DFT results

Calculations on the reaction Mo(CO)6 → Mo(CO)5* + CO on dried amorphous SiO2 with 1.4 × 10¹⁴ free OH/cm² and strained, exposed surface Si (1.45 nm² cell, gas at 10 Pa) with transition-state theory on HSE06-D3(BJ)//r²SCAN+rVV10 (remark: not checked against measurements; one patch of a glass that a learned potential made; the slab has a lower form) yield a Arrhenius activation energy of desorption of the gaseous product (250 °C) of 0.26 eV and a log10 of the rate constant of desorption of the gaseous product in s⁻¹ (250 °C) of 12.6.